Calculated properties

| Crystal | Space group | System | Method | Remark | Result |
|---|---|---|---|---|---|
| orthorhombic SrIr2In2 intermetallic | #69 | - | r²SCAN | - | R(589 nm) 56.08 %; index of refraction at 589 nm 2.882; absorption index k at 589 nm 3.344; index of refraction at 193 nm 1.605; absorption index k at 193 nm 1.470 |
| orthorhombic iron nickel boride (FeNiB) | #51 | - | HSE | - | N(E) within ~0.4 eV of EF 0.306 states/eV per atom; spin polarization near EF -47.67 %; largest atomic spin magnetic moment 3.054 μB |
| pyrite-type PdN2 | #205 | - | r²SCAN | doubtful | cell parameter a 5.034 Å |
| Ba3Ca | P4/mmm | (110) surface, 10.1 Å film | HSE | - | N(E) within ~0.2 eV of EF 1.177 states/eV per atom |
| β-Ge3N4 | P63/m | - | HSE | - | computed widest gap in the density of states around EF 3.750 eV; computed HOMO-LUMO gap 3.750 eV |
| Ba2ZnO3 | C2/c | Au substituting for Zn, 1 in 4 | r²SCAN | - | net spin magnetic moment per cell 1 μB; largest atomic spin magnetic moment 0.364 μB |
| tetragonal LaZr2Ir2 intermetallic | #139 | (100) facet, 9.0 Å film | GGA-PBEsol | - | specific surface energy 1.7 J m⁻² |
| tetragonal V3W5 intermetallic | #123 | neutral vanadium antisite on the W site (next to 5 V and 9 W), 32-atom cell, V-rich | r²SCAN+D3(BJ) | doubtful: it includes the strain energy of another functional's geometry | energy of formation 0.0 eV |
| indium nitride (InN) | - | Se at the In position, 1 in 24 | GGA-PBEsol | - | substitutional energy 3.6 eV |
| triclinic SrLaGa2 intermetallic | #2 | - | HSE | - | N(E) within ~0.4 eV of EF 0.561 states/eV per atom |
| tetragonal V2Au3 intermetallic | #129 | Pd at the Au position (site 2 of 3), 1 in 24 | r²SCAN | not the ground state; doubtful: the cells may be in different spin or electronic states, so their differences needn't come from the stated change | substitutional energy -1.0 eV |
| monoclinic Zr6C2N3O | #12 | - | MACE-MPA-0 (machine-learned potential) | - | cell volume per atom 12 Å³ per atom |
| Ti2V3C4 | C2/m | W substituting for V (5-fold site), 1 in 9 | r²SCAN | - | N(E) within ~0.4 eV of EF 0.407 states/eV per atom |
| monoclinic Ga3Al2P3Sb2 | #8 | - | r²SCAN | - | cell parameter a 6.991 Å; b 20.34 Å; unit-cell parameter c 4.051 Å |
| hexagonal CaNb6Sn6 intermetallic | #191 | Ga at the Sn position (site 1 of 3), 1 in 12 | GGA-PBEsol | - | substitutional energy 0.4 eV |
| Sc6IrSb2 | P-62m | (10-10) surface, 13.2 Å film | HSE12 | - | computed energy band gap 0.0 eV |
| rhombohedral magnesium yttrium scandium selenide (MgY3Sc3Se8) | #166 | neutral Y vacancy, 30-atom cell, from the pure elements | HSE | doubtful: it includes the strain energy of another functional's geometry | energy of formation 1.5 eV |
| trigonal indium gallium aluminum phosphide (In2Ga5AlP8) | #156 | neutral In antisite on the Ga site (site 3 of 5), 48-atom cell | DD-r²SCANH | - | computed widest gap in the density of states around EF 1.693 eV; computed HOMO-LUMO gap 1.693 eV |
| orthorhombic Hf3Ir3Co3Al2In | #44 | - | SevenNet-0 (machine-learned potential) | - | cell volume per atom 15 Å³ per atom |
| tetragonal Ta5Mn4Rh intermetallic | #123 | - | GGA-PBEsol | - | stiffness matrix element C33 363.6 GPa; stiffness matrix element C44 81.25 GPa; νH 0.340; aggregate compressional wave velocity VP 5.147 km s⁻¹; S-wave velocity of the polycrystalline material 2.537 km s⁻¹; θD from elastic constants 350.1 K |
| Ba2CuF6 | Cmce | - | HSE | - | computed HOMO-LUMO gap 4.753 eV; largest atomic spin magnetic moment 0.807 μB |
| monoclinic iron titanium silicide (FeTi2Si2) | #12 | (010) facet, 3.7 Å film | r²SCAN | - | average nearest-neighbor distance 2.331 Å; distance between the top and bottom atomic planes of the slab 2.690 Å; min. internuclear distance 2.268 Å |
| rhombohedral CuHfNS | #166 | - | PET-OMat-S (machine-learned potential) | - | cell volume per atom 14 Å³ per atom |
| CoPt2Ni4 | C2/m | - | HSE | - | N(E) within ~0.2 eV of EF 0.248 states/eV per atom; spin polarization near EF -10.12 %; largest atomic spin magnetic moment 2.174 μB |
| tetragonal scandium silver chromium oxide (ScAgCr2O8) | #119 | - | DFT-LDA | - | computed widest gap in the density of states around EF 0.662 eV; computed HOMO-LUMO gap 0.662 eV |
| hexagonal WRh3 intermetallic | #194 | Ti at the W position, 1 in 6 | r²SCAN+rVV10 | - | N(E) within ~0.4 eV of EF 0.639 states/eV per atom |
| tetragonal Th2Pd2In intermetallic | #127 | - | HSE | - | computed energy band gap 0.0 eV |
| rhombohedral samarium thallium sulfide (SmTlS2) | #166 | Bi at the Sm position, 1 in 7 | GGA-PBEsol | - | N(E) within ~0.4 eV of EF 1.541 states/eV per atom; spin polarization near EF 92.98 %; net spin magnetic moment per cell 30.23 μB; largest atomic spin magnetic moment 5.251 μB |
| molybdenum aluminum antimonide (MoAlSb) | - | slab model of the (100) surface, about 9 Å thick | r²SCAN | - | workfunction 4.4 eV |
| CrIrCo2 | Cmcm | - | GGA-PBEsol | - | bulk modulus 295 GPa |
| Y6Al2C | Fm-3m | (111) surface, 11.1 Å film | HISS | - | computed energy band gap 0.0 eV |
| MoVS3Se | - | sheet | r²SCAN | - | N(E) within ~0.4 eV of EF 0.531 states/eV per atom |